DFT results

GGA-PBEsol predicts that vanadium on the Ru site (site 2 of 3) in Ca2Ru3O8 [#1] (sublattice concentration 1/6) has a density of electronic states g(E) within roughly 0.4 eV on either side of the Fermi level of 0.429 states/eV per atom, a spin polarisation in the vicinity of the Fermi level of -4.76 %, a net spin magnetisation per cell of 0.969 μ_B and a max. atomic spin moment m_s of 0.751 μ_B. vdW-DF-cx predicts that a neutral Ga-site vacancy (V_Ga) (site 1 of 4) in CdGa5Al5O16 [#8] (27-atom supercell) has a net spin magnetisation per cell of 3.001 μ_B and a max. atomic spin moment m_s of 0.462 μ_B. r²SCAN gives Sb on the S site (Sb_S) (next to 4 Zn) in Cd2Zn3S5 [#8] (sublattice concentration 1/15) a calculated energy gap between occupied and unoccupied states of 0.000 eV. HSE predicts that a (0 0 1)-oriented TiCoP surface [#62] (13.5 Å slab) (remark: doubtful: it includes the strain energy of another functional's geometry) has a specific surface energy of 3.0 J m-2. GGA-PBEsol predicts that Mn2FePtNi2 [#99] has a ΔE_f of 0.0 eV/atom. r²SCAN+rVV10 gives Co substituting for Cu in AuCu [P-3m1] (1 in 18) (remark: doubtful) a net spin magnetisation per cell of 1.755 μ_B. r²SCAN gives Ta12FeOsRu2 [#8] a mass per unit volume of 16.42 g/cm³, a mean nearest-neighbor separation of 2.759 angstrom, an a of 9.043 angstrom, a unit-cell parameter b of 6.459 angstrom, a cell length c of 9.074 angstrom and a conventional unit-cell parameter β of 90.01 deg. HSE12s gives neutral antisite Bi on the Y sublattice (Bi_Y) in LaYBiTe [#160] (52-atom supercell) a density of electronic states g(E) within roughly 0.4 eV on either side of the Fermi level of 0.364 states/eV per atom. evGW@r²SCAN predicts that BaCaAsP [P3m1] has a calculated VBM–CBM gap of 1.1 eV. r²SCAN predicts that Ba4As2O [#107] has an a of 5.130 angstrom, a cell length c of 17.56 angstrom, a mass per unit volume of 5.140 g/cm³, a mean nearest-neighbor separation of 2.887 angstrom and a shortest nearest-neighbor distance of 2.588 angstrom. GGA-PBEsol gives the (010) surface of HfPdSi2 [Pmc21] (13.9 Å film) a work function φ of 3.4 eV. GGA-PBEsol gives a (11-20)-oriented TaMoN2 surface [#164] (8.6 Å slab) a work function φ of 3.8 eV. HSE gives neutral antisite N on the C sublattice (N_C) (site 2 of 2) in Ti8C4NO3 [#166] (32-atom supercell, referenced to the pure elements) (remark: doubtful: it includes the strain energy of another functional's geometry) a defect formation energy of -1.4 eV. HSE06+D3(BJ) predicts that a neutral Se-on-S antisite (site 1 of 2) in TiSn4S2Se8 [P3m1] (60-atom cell, from the pure elements) (remark: doubtful: it includes the strain energy of another functional's geometry) has a defect formation energy of 0.2 eV. r²SCAN+SOC gives the (100) surface of SrPtGa3 [Cmcm] (12.6 Å film) (remark: doubtful: it includes the strain energy of another functional's geometry) a specific surface energy of 1.2 J m-2. TM gives a neutral Zr vacancy in ZrTi3C2 [P-3m1] (36-atom cell) (remark: doubtful: the average over energy may be far from the value at the Fermi level itself, and can even change the other way) a density of electronic states g(E) within roughly 0.4 eV on either side of the Fermi level of 0.857 states/eV per atom. r²SCAN gives VNi2Si3 [#115] a density of electronic states g(E) within roughly 0.4 eV on either side of the Fermi level of 0.591 states/eV per atom. r²SCAN predicts that Lu on the Ba site (Lu_Ba) in Ba2LaTaO6 [#148] (sublattice concentration 1/8) has an a of 6.127 angstrom, a cell length c of 14.69 angstrom, an average of the 3 shortest interatomic distances from the doping site of 2.308 angstrom and an atomic volume change ΔΩ/Ω_0 of -1.744 %. r²SCAN+D3(BJ) predicts that neutral C at an interstitial site (C_i) in Cu6BiO8 [#225] (30-atom supercell) has a density of electronic states g(E) within roughly 0.4 eV on either side of the Fermi level of 0.467 states/eV per atom. GGA-PBEsol gives Zn4STe3 [Cm] an isotropic shear modulus μ (Hill approximation) of 25.93 GPa, a Hill-averaged Young's modulus of 67.24 GPa and a Hill-averaged Poisson ratio of 0.296. MS1 gives Pb on the Mg site (Pb_Mg) in Heusler MgNi2In (sublattice concentration 1/8) (remark: doubtful: it includes the strain energy of another functional's geometry) an energy of substitution of 1.3 eV. PET-MAD-S 1.6 (machine-learned potential) gives RbTlAu2I4 [#23] a ΔE_f of -0.8 eV/atom. rVV10 gives Pd5SnTe2 [#139] (remark: without LO-TO splitting) a highest Γ-point phonon frequency of 197 cm^-1. HSE gives Zr on the Nb site (Zr_Nb) in a sheet of NbSn3S8 (sublattice concentration 1/4) (remark: doubtful: it includes the strain energy of another functional's geometry) an energy of substitution of -2.0 eV. GGA-PBEsol predicts that a neutral native Ra interstitial (Ra_i) in RaMnTeO6 [#149] (27-atom supercell, referenced to the pure elements) has a defect formation energy of -0.1 eV. GGA-PBEsol gives a neutral Pd-on-Al antisite (12-fold site) in CaPd4Al6 [P-6m2] (33-atom cell, from the pure elements) a defect formation energy of 0.4 eV. r²SCAN predicts that the (100) surface of Y2Ag2Sn [P4/mbm] (3.8 Å film) has a specific surface energy of 1.0 J m-2. HSE predicts that a (1 1 0)-oriented Au3Cu2 surface [#139] (6.0 Å slab) has a calculated VBM–CBM gap of 0.0 eV. GGA-PBEsol predicts that NaBa2O6I [Fm-3m] has an isotropic shear modulus μ (Hill approximation) of 51.10 GPa, a Hill-averaged Young's modulus of 127.7 GPa, a single-crystal elastic constant C11 of 159.7 GPa, a single-crystal elastic constant C12 of 47.34 GPa, a single-crystal elastic constant C44 of 47.97 GPa and a Hill-averaged Poisson ratio of 0.249. GGA-PBEsol gives neutral antisite Al on the Pt sublattice (Al_Pt) in PtCuAl6 [#123] (32-atom supercell, referenced to the pure elements) a defect formation energy of 1.9 eV. HSE predicts that a neutral Cd-site vacancy (V_Cd) (site 2 of 6) in Cd2SSe [#25] (32-atom supercell, referenced to the pure elements) (remark: doubtful: it includes the strain energy of another functional's geometry) has a defect formation energy of 5.1 eV. r²SCAN+rVV10 gives Sb on the Bi site (Sb_Bi) (site 1 of 2) in MnBi2GeS6 [#146] (sublattice concentration 1/6) (remark: not the ground state) a net spin magnetisation per cell of 15 μ_B and a max. atomic spin moment m_s of 4.351 μ_B.